DFT results

| Formula | Case | Method | Remark | Result |
|---|---|---|---|---|
| a-InGaZnO4 (cooling rate 270 K/ps) | Zn atom (with a share of the trapped electrons; neighbours O at 1.97, 2.26, 2.29 and 2.47 Å; nearest metal In at 2.60 Å; 1.82 Å from the defect) at an O vacancy (charge 0; the missing O was bonded to 2 In, 1 Ga and 1 Zn; nearest metals Zn at 1.8 Å, In at 1.9 Å, In at 2.7 Å, Ga at 3.3 Å and Ga at 3.5 Å) | r2SCAN meta-GGA | not checked against measurements; a learned potential made the glass; includes a lasting rearrangement of the glass; with the core hole its sign may differ | initial-state Zn 1s binding-energy shift (relative to its element's mean in the defect-free film) 0.87 eV; initial-state Zn 1s binding-energy shift (relative to the same atom without the defect) 0.46 eV |
| a single Mo adatom on Ru(0001) with Si in a quarter of its top layer | - | RPBE | not checked against measurements; the added element's arrangement is assumed | hopping diffusion barrier in the easiest direction 0.573 eV |
| amorphous Ti42Si8N50 | equal spin-up and spin-down densities imposed | RPBE on rescaled r2SCAN cells | not checked against measurements; a learned potential made the glass | density 4.23 g/cm³ |
| dissociation of adsorbed SiBrI into SiBr* and I* on Si-terminated t-WSi2(112) (tetragonal) | - | harmonic transition-state theory on RPBE//rev-vdW-DF2 | the saddle is mainly another motion than the bond's breaking | log10 of the forward rate constant in s⁻¹ (200 °C) 11.5; log10 of the forward rate constant in s⁻¹ (300 °C) 11.6; log10 of the forward rate constant in s⁻¹ (400 °C) 11.7; log10 of the backward rate constant in s⁻¹ (300 °C, per site at unit coverages) 7.8 |
| OH-terminated α-Al2O3(0001) with 15.3 bridging OH nm⁻² | band of the bend of CH bonded to two C (mixed with the C-C stretch of CH bonded to two C; bend of CH bonded to two C and Hf; the 3rd highest in wavenumber of 7 such; one mode per cell) at the reacting site after the step O-H* + Hf(MeCp)2Me(OMe) → O-Hf(MeCp)2(OMe)* + CH4, A_cell = 1.4 nm² | r2SCAN+rVV10 | such values missed their lab check in r2SCAN+rVV10; the product may have lower forms | harmonic wavenumber 1067 cm-1 |
| RuCp2 adsorbed on bare α-quartz SiO2(0001), closed by siloxane bridges | adsorbed without dissociation, 0.70/nm² | r2SCAN+rVV10 | - | shortest nonbonded distance from adsorbate H to surface O 2.59 Å |
| Si dangling bond (backed by two N and one O) with P in place of the Si near the interface of Si4O5N2 on Si(001) | z = 4.1 Å into amorphous Si4O5N2, with z = 0 at interface 1 | TASK | one site in one model; one charge is only metastable; includes a wider rearrangement of the stack; the same calculation in HSE06 missed its lab check | transition level above valence band of Si (0/-1) 2.05 eV |
| Er-doped polar orthorhombic ZrO2 (Pca2₁) with Er on 6.25% of cation sites and charge-compensating vacancies on 1.56% of O sites | all stresses relaxed to zero, one SQS model Zr30Er2O63, homogeneous (not domain-wall) switching with polar and spacer layers swapped | HSE06 on r2SCAN+rVV10 geometries | 4f levels left out | calculated band gap (at the transition state) 5.15 eV |